First-principles data

formula, case, theory, remark, "ΔE_seg, most stable site, referenced to the like site in bulk Al3Sc (negative for binding) [eV]"
substitutional Ti on the Al sublattice at the Σ11 (113)[1-10] symmetric tilt boundary in L12 Al3Sc, 0.9 solutes per nm² of boundary, RPBE, not checked against measurements, -0.19